DFT results

According to CCSD(T)//PBE0-D3(BJ), the gas-phase reaction Ir(MeCp)(chd) + NH3 → Ir(NH2)(chd) + MeCpH (chd: 1,3-cyclohexadiene) (remark: not checked against measurements; the saddle lies below the separated products; the barrier from the reactants' complex may be much higher) has a ΔH^‡ at 298 K for one step, referenced to isolated reactants of 166.9 kJ/mol.

According to B3LYP-D4/C-PCM with no outer waters, aqueous [PdCl2(OH)(H2O)]⁻ (square planar, singlet) has a shortest Pd–Cl bond length of 2.345 angstrom, a longest bonded Pd–Cl distance of 2.359 angstrom, a Pd–O(hydroxo) bond length of 1.974 angstrom and a palladium–water bond length of 2.122 angstrom.

According to PBEsol, Ta_Al in Al (remark: this method missed its lab check) has a triply degenerate eigenvalue of the elastic dipole tensor (> 0 for dilatation of the crystal) of -0.1 eV.

According to rev-vdW-DF2, the reaction C2H4* → 2 CH2* on Sc/Si-terminated ScSi(010) (axes c < a < b) (remark: the program warned about an electronic state) has a d_TS(C–C) of the breaking bond of 2.39 angstrom, an absolute value of the transition-state imaginary frequency, frozen slab of 373 cm-1, a net adsorbate charge at the transition state from Bader analysis of -1.60 e and a ZPE difference between transition state and initial state of -0.12 eV.

At the PBEsol level, the band of the Ge-H stretch of GeH bonded to three Si (one mode per cell) at the reacting site before the step BH3(g) + H* → BH2* + H2(g) (at a surface Ge atom next to Si) on hydrogen-terminated Si(001) 2×1 surface (2.4 nm² cell) shows a harmonic frequency of 2014 cm-1.

At the transition-state theory on r²SCAN+rVV10 level, tetrakis(dimethylamido)hafnium adsorbed on a full inhibitor layer of trimethoxy(propyl)silane (bound by Si(nPr)(OMe)3 + H* → SiC5H13O2* + CH4O; 2.8 per nm²), less one molecule per cell, on amorphous SiO2 with 4.1 OH per nm² (1.45 nm² cell, gas at 10 Pa) (remark: not checked against measurements; one patch of a glass that a learned potential made; the slab has a lower form; with estimated vibrations) shows a log10(equilibrium coverage) of the molecularly adsorbed species at 250 °C, as a fraction of sites and with reactions neglected of -7.5.

According to ωB97X-D3(BJ), the reactant complex of the gas-phase ligand exchange ScBr3 + AlH(CH3)2 → ScHBr2 + Al(CH3)2Br (singlet) has a ΔS with respect to the free reactants at 298 K and 1 bar of -181.4 J/(mol K), a r_Sc–C (extra reactant–reactant bond) of 2.25 angstrom, a Mayer bond order of the extra scandium–carbon bond connecting the two reactant fragments of 0.59 and a net Hirshfeld charge on the first reactant moiety of -0.03 e.

At the r²SCAN+rVV10//rev-vdW-DF2 level, the (001) face of CuAl intermetallic (C2/m, monoclinic) (outer planes as cut: AlCu/Al/Cu/Cu at depths of 0.0/0.1/1.3/1.4 Å, axes: 12.1 × 4.1 × 6.9 Å) (remark: not checked against measurements) shows a surface energy (at mid-range chemical potentials) of 1.5 J m-2.

According to HSE06 + Boltzmann transport with a constant mean free path, ScPd2Ga (Fm-3m) (r2SCAN structure) (remark: the same calculation in r2SCAN missed its lab check; the lattice has imaginary phonons at 295 K in one or more functionals) has an ordinary low-field Hall coefficient R_H at 295 K (negative for electrons) of 0.967 ×10⁻¹⁰ m³/C.

At the LAK on r²SCAN geometries level, an O atom (bonded to 1 In, 1 Ga and 1 Zn; 1.92 Å from the defect) at interstitial H (charge +1; as a hydroxyl; nearest metals Ga at 2.3 Å, Zn at 2.6 Å, Zn at 2.8 Å, Ga at 3.3 Å and In at 3.5 Å) in a-InGaZnO4 (low density, 5.24 g/cc) (remark: such values missed their lab check; a learned potential made the glass) shows a ¹⁷O quadrupolar coupling constant C_Q of 2.62 MHz.

According to PBEsol, the O interstitial solute at the 77° (9 -5 -4 -3)/(-3 8 -5 -7) asymmetric GB in hcp-Ru (site ranked 22 of 116 from the most stable by a learned potential, 1.09 solute atoms per nm²) (remark: not checked against measurements) has a segregation energy relative to the most stable bulk Ru site (negative = bound) of -1.69 eV.

According to PBEsol, polar ZrO2 (Pca2_1, No. 29) with 12.5% overall cation-site La occupancy built up by successively filling adjacent cation layers parallel to the bc plane and 3.12% of the O positions left empty to compensate (stress-free, Zr28La4O62 cell) (remark: not checked against measurements; a more distorted form of the stress-free polar phase is lower) has a mean high-frequency relative permittivity of 5.40.